First-principles data

TiPtS2Te2 (No. 1)
functional: PBEsol+DMFT
max. long-lived d moment (PM state): 0.006 μB
max. instantaneous d moment: 1.507 μB
mass enhancement m*/m: 1.015

SrMnNiAs2 (I-4m2), Fe substituting for Mn, 1 in 5
functional: PBEsol+DMFT
max. long-lived d moment (PM state): 3.114 μB
max. instantaneous d moment: 3.382 μB